Calculated properties

PBE gives a neutral vacancy on the antimony sublattice (VSb) (next to 6 Au and 3 Cu) in AuCuSb in Pmm2, #25 (24-atom host supercell, chemical potentials taken from the elemental phases) (remark: doubtful: it includes the strain energy of another functional's geometry) a formation energy of 0.48 eV. vdW-DF-C09 gives a (11-20) slab of AuCrO2 in R-3m, #166 (thickness t = 6.1 Å) a largest spin moment on one atom of 2.864 μB. PBEsol gives the (110) surface of SnSiO4 in C2221 (15.4 Å film) an ionization energy of 8.31 eV. MACE-MPA-0 (machine-learned potential) gives a cadmium-for-gallium substitution (CdGa) in GaBP2 in P-4m2, #115 (site fraction 1/8) a substitution energy of 1.16 eV. PBE gives LaLuAl2O6 in I-42m, #121 an electron effective mass of 0.73 electron masses. HSE06@PBE gives Hg2Al3InSe8 in C2 a calculated band gap of 2.14 eV. r2SCAN gives a (110) slab of AgCuIn6 in C2/m, #12 (thickness t = 7.8 Å) (remark: doubtful: it includes the strain energy of another functional's geometry) a surface energy of 0.45 J/m². As measured, As2Se3 (phase not stated) has a smallest direct gap of 2.2 eV (single crystal, optical absorption and photoconduction). LDA gives As2Se3 (arsenic triselenide) in C2/m, #12 a calculated smallest direct gap of 0.559 eV.